At the RPBE on rescaled rev-vdW-DF2 geometries level, interstitial O in the subsurface of Co/Si-terminated CoSi2(110) (least strongly bound atom of the O adlayer (4.9 nm⁻², 4 per cell), lowest-energy site at a depth of up to 2.15 Å, other adatoms remaining on the surface) (remark: the same calculation in rev-vdW-DF2 missed its lab check on pure metals; a whole plane shifted sideways, so it may depend on the slab's size) shows an energy relative to O on the surface of 2.45 eV.

According to rev-vdW-DF2, subsurface oxygen occupying an interstitial position in Ru(10-10) (least strongly bound atom of the O adlayer (10.1 nm⁻², 7 per cell), lowest-energy site at a depth of up to 2.15 Å, other adatoms remaining on the surface) (remark: this method missed its lab check on pure metals) has an energy relative to O on the surface of 2.45 eV.

According to RPBE on rescaled rev-vdW-DF2 geometries, subsurface oxygen occupying an interstitial position in Pd(111) (weakest-bound O at 10.1 atoms/nm² (6/cell), most stable site at 2.15–4.3 Å depth, others still adsorbed) (remark: the same calculation in rev-vdW-DF2 missed its lab check on pure metals) has an energy relative to O on the surface of 0.63 eV.

At the r2SCAN+rVV10 on rescaled rev-vdW-DF2 geometries level, an interstitial O atom just below the stepped (211) surface of rhodium (least strongly bound atom of the O adlayer (9.9 nm⁻², 7 per cell), lowest-energy site at a depth of up to 2.15 Å, other adatoms remaining on the surface) (remark: the same calculation in rev-vdW-DF2 missed its lab check on pure metals; the slab may have a lower magnetic state; metastable, as a structure with another adatom moved lies lower) shows an energy relative to O on the surface of 1.18 eV.

At the RPBE on rescaled rev-vdW-DF2 geometries level, O in a subsurface interstice of ferromagnetic Co(0001) (weakest-bound O at 4.2 atoms/nm² (2/cell), most stable site at 2.15–4.3 Å depth, others still adsorbed) (remark: the same calculation in rev-vdW-DF2 missed its lab check on pure metals) shows an energy relative to O on the surface of 2.54 eV.

According to RPBE on rescaled rev-vdW-DF2 geometries, subsurface oxygen occupying an interstitial position in W(110) (least strongly bound atom of the O adlayer (10.5 nm⁻², 6 per cell), lowest-energy site at a depth of up to 2.15 Å, other adatoms remaining on the surface) (remark: the same calculation in rev-vdW-DF2 missed its lab check on pure metals) has an energy relative to O on the surface of 3.82 eV.